DFT results

compound  symmetry  method  result
Pu3UY2N6  C2/m  r2SCAN  d_NN(U–N) 2.30 Å; d_NN(Y–N) 2.44 Å; d_NN(Pu–N) 2.50 Å
MoW2Te2Se4  P3m1  r2SCAN+rVV10  d_NN(Mo–Se) 2.54 Å; d_NN(W–Se) 2.55 Å; d_NN(W–Te) 2.70 Å
TbMn6Ge6  P6/mmm  r2SCAN  d_NN(Mn–Ge) 2.52 Å; first-neighbor distance r(Ge–Ge) 2.53 Å; d_NN(Tb–Ge) 2.81 Å
Zn8Pd4Ca  I4/mmm  r2SCAN  d_NN(Pd–Zn) 2.58 Å; first-neighbor distance r(Zn–Zn) 2.67 Å; d_NN(Ca–Zn) 3.00 Å
PaY2Cs2Se6  C2/m  r2SCAN+rVV10  d_NN(Pa–Se) 2.87 Å; d_NN(Y–Se) 2.87 Å; d_NN(Cs–Se) 3.59 Å
Pt2NiMg3  Cmmm  r2SCAN  d_NN(Mg–Pt) 2.67 Å; d_NN(Mg–Ni) 2.69 Å
Pb2YUS6  R3  r2SCAN+rVV10  d_NN(U–S) 2.61 Å; d_NN(Y–S) 2.69 Å; d_NN(Pb–S) 2.94 Å
Sr4IrAg  C2/c  r2SCAN  d_NN(Sr–Ir) 3.07 Å; d_NN(Sr–Ag) 3.30 Å
In3Au2PtScY2  Amm2  r2SCAN  d_NN(Pt–In) 2.74 Å; d_NN(Au–In) 2.83 Å; d_NN(Sc–Au) 2.98 Å; d_NN(Y–Au) 3.05 Å
AuAgLa4  P4/mcc  r2SCAN  d_NN(La–Au) 3.22 Å; d_NN(La–Ag) 3.28 Å
Zr4Cu2In5  P2/m  r2SCAN  first-neighbor distance r(Cu–Cu) 2.56 Å; d_NN(Zr–Cu) 2.75 Å; d_NN(Cu–In) 2.80 Å; first-neighbor distance r(In–In) 2.94 Å
Cu2Au3  C2/m  r2SCAN  d_NN(Cu–Au) 2.67 Å
AlSbSeCl4  I-4  r2SCAN+rVV10  d_NN(Al–Cl) 2.12 Å; d_NN(Sb–Se) 2.68 Å
WRb2F7  Pmn2_1  r2SCAN+U  d_NN(W–F) 1.94 Å; d_NN(Rb–F) 2.81 Å
PtCoMnNb  Pmmm  r2SCAN  d_NN(Mn–Pt) 2.66 Å; d_NN(Nb–Co) 2.66 Å
Pt3MnY2Ge4  P-4m2  r2SCAN  d_NN(Pt–Ge) 2.44 Å; d_NN(Mn–Ge) 2.56 Å; d_NN(Y–Ge) 3.09 Å
Ca2GaBi4  I4/mmm  r2SCAN+rVV10  first-neighbor distance r(Bi–Bi) 3.34 Å; d_NN(Ca–Ga) 3.34 Å
Al2Ag4Ba3  C2/m  r2SCAN  d_NN(Ag–Al) 2.63 Å; d_NN(Ba–Ag) 3.37 Å
U6CN5  C2/m  r2SCAN  d_NN(U–N) 2.45 Å; d_NN(U–C) 2.48 Å
Al9La3Ge2  Immm  r2SCAN  d_NN(Al–Ge) 2.61 Å; first-neighbor distance r(Al–Al) 2.66 Å; d_NN(La–Ge) 3.25 Å; d_NN(La–Al) 3.26 Å
Al2PtCaSi  I4mm  r2SCAN  d_NN(Pt–Si) 2.44 Å; d_NN(Pt–Al) 2.49 Å; d_NN(Ca–Si) 3.09 Å
SnIn2Au4  R-3m  r2SCAN  d_NN(Au–In) 2.79 Å; d_NN(Au–Sn) 2.84 Å
Ag3Ga2Al  Pmmn  r2SCAN  d_NN(Ag–Al) 2.76 Å; d_NN(Ag–Ga) 2.76 Å
Sn4PdLa  Cmcm  r2SCAN  d_NN(Pd–Sn) 2.67 Å; first-neighbor distance r(Sn–Sn) 3.12 Å; d_NN(La–Sn) 3.34 Å